Calculated properties

Calculations on an H atom (of a hydroxyl; nearest O at 0.977 and 1.97 Å; its O has In at 2.08 Å (which has 4 O), In at 2.18 Å (6 O)) at interstitial H (charge -1; as a hydroxyl; nearest metals In at 2.6 Å, Zn at 2.7 Å, In at 2.7 Å, Ga at 3.0 Å and Ga at 3.1 Å) in amorphous InGaZnO4 of low density (4.75 g/cm³) with DFT-r2SCAN (remark: such values missed their lab check, which had only other elements; a learned potential made the glass; metals trap two of the electrons, and in HSE06 such forms are almost never as stable as charge +1) yield a C_Q(²H) of 0.257 MHz and a quadrupolar asymmetry of 0.07.

With DFT-PBEsol, we obtain for Cu migration along the hcp Ru (101̄2)[12̄10] symmetric tilt GB (remark: the same calculation in r2SCAN missed its lab check) an excess energy of Cu on a substitutional site over the most favorable Cu configuration there of 0.00 eV, an energy of the Cu–vacancy pair on the Ru lattice sites above the Cu ground-state configuration there of 1.48 eV and an energy of interstitial or interstitialcy Cu above the most favourable Cu configuration there of 3.56 eV.